Simulation summary

According to r2SCAN meta-GGA, AcZnSbO5 in C2/c has an average Bader volume per Zn atom of 10.9 Å3, an average Bader volume per Ac atom of 21.5 Å3, an average Bader volume per Sb atom of 8.9 Å3 and an average Bader volume per O atom of 14.0 Å3. According to r2SCAN meta-GGA, tetragonal Zn5NiZr in P4/mmm, no. 123 has an average Bader volume per Zr atom of 14.7 Å3, an average Bader volume per Ni atom of 14.2 Å3 and an average Bader volume per Zn atom of 16.0 Å3.